Task: estimate the r2SCAN+U result for lanthanum bismuth manganese oxide (LaBi3Mn4O12) (Pm).
Answer: average Bader volume of La 17.3 Å^3, average Bader volume of Bi 16.7 Å^3, average Bader volume of Mn 7.8 Å^3 and average Bader volume of O 12.2 Å^3

Q: What does r2SCAN+rVV10 give for C2H4Cl2 (Pnma)?
A: The principal component of the electric field gradient at the chlorine site is 35.7 ×10²¹ V/m², the Cl-site field-gradient asymmetry parameter is 0.06, the magnitude of C_Q(Cl) is 70.5 MHz and the max. NQR freq. (Cl) is 35.2 MHz.

Task: estimate the r²SCAN result for copper zinc sulfide (CuZnS2) (R3m).
Answer: free-carrier plasma energy without interband screening 3.67 eV, smallest eigenvalue of the unscreened plasma frequency tensor 3.12 eV, position of the lowest plasmon resonance 2.01 eV, photon-energy span of the clear window above the plasmon 2.17 eV, localized surface plasmon resonance quality factor −ε_1/ε_2 at 633 nm 0.39 and solar absorptance α_s (opaque) 50 %

Q: What does r2SCAN+rVV10 give for ReCl2F6 (Pc)?
A: The width of the fully spin-polarized energy window below the VBM is 0.28 eV and the opposite-spin conduction band edge above the CBM is 0.37 eV.

Q: What does r²SCAN give for the La-Fe-Ru compound La2FeRu2 (Immm)?
A: The La 5d PDOS at E_F (states/eV/La atom) is 0.37, the La 4f PDOS at E_F (states/eV/La atom) is 0.040, the Fe 3d PDOS at E_F (states/eV/Fe atom) is 0.33 and the Ru 4d PDOS at E_F (states/eV/Ru atom) is 0.39.

Q: What does r2SCAN+rVV10 give for lanthanum yttrium selenide (La5Y3Se8) (R-3m)?
A: The ε″ (interband, 0.5 eV) is 15, the ε″ (interband, 0.75 eV) is 5.1, the ε″ (interband, 1 eV) is 2.7, the ε″ (interband, 1.25 eV) is 2.2, the ε″ (interband, 1.5 eV) is 2.2 and the ε″ (interband, 2 eV) is 2.7.

Task: estimate the r²SCAN result for ordered In0.5Al0.5F2 (C2/c).
Answer: NN Al–F separation 1.77 angstrom and NN In–F separation 2.50 angstrom

Task: estimate the r²SCAN result for the Ti-Ir-Zn compound Ti2Ir3Zn (P4/mmm).
Answer: mean net atomic charge of Ti from Bader analysis 1.59 e, mean net atomic charge of Ir from Bader analysis -1.24 e and mean net atomic charge of Zn from Bader analysis 0.55 e